* SiO2 on Si(001) (model 3), Si dangling bond (backed by three Si, a centre of the Pb family) near the interface, 0.9 Å into the Si from interface 1: HISS (remark: one site in one model; the same calculation in HSE06 failed its lab check) transition level above valence band of Si (+1/0) 0.08 eV, transition level above valence band of Si (0/-1) 1.19 eV
* Si_db (back-bonded to two Si and one O) in the vicinity of the interface of HfO2/SiO2 on a Si(001) substrate (model no. 2), 0.6 Å into the silicon from its lower (001) interface with SiO2 (interface 4): DFT-HSE06 (remark: one site in one model; this method failed its lab check) transition level above valence band of Si (+1/0) 0.20 eV, transition level above valence band of Si (0/-1) 1.13 eV